First-principles data

[AM05] Rb2N2F (C2/m): average DOS within approximately ±0.2 eV of the Fermi level = 0.511 states/eV per atom
[MS0] MgV3N (Pm-3m, No. 221), keeping the MgTi3N lattice: average DOS within approximately ±0.2 eV of the Fermi level = 0.677 states/eV per atom, near-EF spin polarization = 26.59 %, maximum local spin moment = 1.373 μB
[GGA-PBEsol] BiNi2GaO6 (R3, No. 146), (11-20) biaxial strain, ε = -1.2%: average DOS within approximately ±0.2 eV of the Fermi level = 0.335 states/eV per atom, near-EF spin polarization = -30.00 %, maximum local spin moment = 1.143 μB, energy difference ΔE with respect to the unstrained lattice = 2.230 meV per atom, mean in-plane stress σ∥ (positive = tensile) = -2.794 GPa
[optB86b-vdW] ordered Ta0.5Nb0.5S2 (R3m, No. 160): average DOS within approximately ±0.2 eV of the Fermi level = 0.634 states/eV per atom
[r²SCAN] Pb3YTe4 (Cmmm): average DOS within approximately ±0.2 eV of the Fermi level = 0.444 states/eV per atom
[BEEF-vdW] NbMo2S4Se2 (P3m1, No. 156): average DOS within approximately ±0.2 eV of the Fermi level = 0.335 states/eV per atom
[r²SCAN] Nb8Ru (I4/mmm, No. 139), uniaxial strain ∥ [100]: -1%: average DOS within approximately ±0.2 eV of the Fermi level = 0.935 states/eV per atom, energy difference ΔE with respect to the unstrained lattice = 1.051 meV per atom, σ (uniaxial, tension positive) = -1.922 GPa
[r²SCAN] MgAu2Ga (Fm-3m, No. 225), (001) biaxial strain, ε = +1.6%: average DOS within approximately ±0.2 eV of the Fermi level = 0.269 states/eV per atom, mean Fermi velocity ⟨vF⟩ = 11.62 10⁵ m/s
[mBEEF] Au6Al (R-3): average DOS within approximately ±0.2 eV of the Fermi level = 0.279 states/eV per atom
[r²SCAN] Pt3Ag7 (C2/m), -0.75% biaxial strain in the (001) plane: average DOS within approximately ±0.2 eV of the Fermi level = 0.342 states/eV per atom, energy difference ΔE with respect to the unstrained lattice = 1.070 meV per atom, mean in-plane stress σ∥ (positive = tensile) = -1.334 GPa
[GGA-PBEsol] CoPd4Zn (P4/mmm, No. 123), external pressure of 12 GPa: average DOS within approximately ±0.2 eV of the Fermi level = 0.726 states/eV per atom, near-EF spin polarization = -51.21 %, maximum local spin moment = 1.979 μB, E_MAE (easy axis > 0) = -0.060 meV per atom, volumetric magnetocrystalline anisotropy Kmc (positive for easy axis, negative for easy plane) = -0.741 MJ/m³, orbital magnetic moment of the most magnetic element = 0.094 μB
[optB86b-vdW] ordered InAlSb0.5P2.5 (I-4m2, No. 119), keeping the In2GaAl2P5 lattice: average DOS within approximately ±0.2 eV of the Fermi level = 0.254 states/eV per atom
[GGA-PBEsol] CoSn2 (I4/mcm, No. 140), (100) in-plane biaxial strain of +1.6%, no out-of-plane cell relaxation: average DOS within approximately ±0.2 eV of the Fermi level = 0.531 states/eV per atom, energy difference ΔE with respect to the unstrained lattice = 7.756 meV per atom, mean in-plane stress σ∥ (positive = tensile) = 4.183 GPa
[mBEEF] RuCo4Ni3 (Pmmm, No. 47): average DOS within approximately ±0.2 eV of the Fermi level = 0.849 states/eV per atom, near-EF spin polarization = -39.07 %, maximum local spin moment = 1.998 μB
[optB88-vdW] NiAlF6 (R-3, No. 148): average DOS within approximately ±0.2 eV of the Fermi level = 0.668 states/eV per atom, near-EF spin polarization = 99.01 %, maximum local spin moment = 0.860 μB
[PBEsol+SOC] V3Pt5 (P4/mmm, No. 123): average DOS within approximately ±0.2 eV of the Fermi level = 0.791 states/eV per atom